## Hf(CpH)(NH2)Cl2 adsorbed on Hf/N-terminated HfN(100)
rev-vdW-DF2 results
shortest Hf-N distance (adsorbate Hf, surface N): 2.23 angstrom
shortest Hf_ads–Hf_surf distance: 3.12 angstrom
shortest C-Hf distance (adsorbate C, surface Hf): 2.51 angstrom
shortest Cl-Hf distance (adsorbate Cl, surface Hf): 2.54 angstrom
shortest N-Hf distance (adsorbate N, surface Hf): 2.27 angstrom
largest Hf-C bond length inside the adsorbate: 2.52 angstrom